Compound	Space group	Method	Remark	Energy relative to the P4mm structure [meV/atom]
SrTiO3	Amm2	revPBE	doubtful: it includes the strain energy of another functional's geometry	-0.61
rhombohedral barium titanate	No. 160	LDA	-	-0.53